Formula; Space group; Case; Functional; Remark; Be 1s binding energy shift relative to defect-free bulk in the initial-state approximation (single atom 2.9 Å from the defect centre) [eV]; Be 1s binding energy shift relative to defect-free bulk in the initial-state approximation (single atom 3.3 Å from the defect centre) [eV]; Be 1s binding energy shift relative to defect-free bulk in the initial-state approximation (single atom 3.5 Å from the defect centre) [eV]
wurtzite BeO; P63mc; F on O's site next to F on O's site, charge -2; r²SCAN; "such values missed their lab check, which had only other elements; functionals differ on Be's initial-state shifts"; -0.77; -0.69; -2.03